Formula  Symmetry  Case  Functional  Remark  Surface energy [J/m²]
Rh$_{8}$Sn  No. 139  (001) face, 3.8-Å-thick slab  HSEsol  doubtful: it includes the strain energy of another functional's geometry  2.5
PtAl$_{4}$Ge  No. 123  (101) face, 3.4-Å-thick slab  HSE06  doubtful: it includes the strain energy of another functional's geometry  1.0